Calculated properties

| crystal | space group | functional | result |
|---|---|---|---|
| monoclinic RuSbAs | P2/m | r2SCAN | shortest Ru–As bond length 2.54 Å; shortest Ru–Sb bond length 2.58 Å |
| tetragonal Sm₂Ru₃Si₅ | P4/mnc | r2SCAN | shortest Ru–Si bond length 2.41 Å; shortest Sm–Si bond length 2.86 Å |
| monoclinic Ba₅Sb | C2/m | r2SCAN | shortest Ba–Sb bond length 3.52 Å; NN Ba–Ba separation 3.92 Å |
| Ti3FeIr2 | P4/mmm | r2SCAN | shortest Ti–Fe bond length 2.58 Å; shortest Ti–Ir bond length 2.68 Å |